1. cubic La2Po2O7 (Fd-3m), (331) surface: r2SCAN surface energy per unit area 0.65 J m⁻²
2. monoclinic Na4ZnTeO6 (C2/m), (131) surface: r2SCAN surface energy per unit area 0.69 J m⁻²
3. Tl2Mg12Zn12Te13Se13 (P1), (111) surface: r2SCAN (remark: may be polar) surface energy per unit area 0.47 J m⁻²
4. YScO3 (Pnma), (112) surface: r2SCAN surface energy per unit area 1.35 J m⁻²
5. LiNi5Sn3 (P3m1), (0001) surface, no spin: r2SCAN surface energy per unit area 0.34 J m⁻²
6. Sc2Ge2O7 (Fd-3m), (331) surface: r2SCAN (remark: may be polar) surface energy per unit area 1.60 J m⁻²
7. triclinic Ta2Sb3Se2S2 (P-1), (001) surface: r2SCAN+D4 surface energy per unit area 0.15 J m⁻²
8. rhombohedral intermetallic LiScRh4Ga2 (R-3m), (11-23) surface: r2SCAN surface energy per unit area 1.94 J m⁻²
9. triclinic Ba24HgHf5O34(O2) (P1), (110) surface: r2SCAN surface energy per unit area 0.69 J m⁻²
10. tetragonal ScHfCN (P4/nmm), (110) surface: r2SCAN surface energy per unit area 1.64 J m⁻²
11. tetragonal intermetallic Pt6ZnAl (P4/mmm), (113) surface: r2SCAN surface energy per unit area 1.80 J m⁻²
12. tetragonal Tl4SeCl2 (I-42d), (112) surface: r2SCAN+rVV10 surface energy per unit area 0.28 J m⁻²
13. GaAl4N5 (P63mc), (20-21) surface: r2SCAN+rVV10 (remark: may be polar) surface energy per unit area 2.68 J m⁻²
14. rhombohedral Zr9C6As4 (R-3m), (01-12) surface: r2SCAN surface energy per unit area 1.49 J m⁻²
15. MgTiV2O8 (C2/m), (11-2) surface: r2SCAN surface energy per unit area 0.54 J m⁻²
16. hexagonal CuBe4AlO6 (copper beryllium aluminum oxide) (P6_3/mmc), (11-22) surface: PBEsol surface energy per unit area 1.79 J m⁻²
17. orthorhombic GeSeS (I2_12_12_1), (100) surface: r2SCAN+rVV10 surface energy per unit area 0.51 J m⁻²
18. orthorhombic Na2CuSb (sodium copper antimonide) (Cmcm), (100) surface: r2SCAN+rVV10 surface energy per unit area 0.42 J m⁻²
19. CF-type calcium monoaluminate, (100) surface: r2SCAN surface energy per unit area 1.45 J m⁻²
20. triclinic CsRbPdGe2 (cesium rubidium palladium germanide) (P-1), (011) surface: r2SCAN+rVV10 surface energy per unit area 0.31 J m⁻²
21. orthorhombic V5B6 (vanadium boride) (Cmmm), (151) surface: r2SCAN surface energy per unit area 3.48 J m⁻²
22. Ba7Bi2Te4 (P1), (-212) surface: r2SCAN+rVV10 surface energy per unit area 0.52 J m⁻²
23. monoclinic Ca2MgScAlSiO8 (P2_1/m), (010) surface: r2SCAN surface energy per unit area 1.55 J m⁻²
24. Co2AlB2 (Cmmm), (061) surface: r2SCAN surface energy per unit area 1.84 J m⁻²